Computed values

At the r²SCAN level, Mn₂Co₃Ge (#164) shows a mean Bader basin volume (Mn) of 10.2 Å³, a mean Bader basin volume (Co) of 11.8 Å³ and a mean Bader basin volume (Ge) of 13.2 Å³.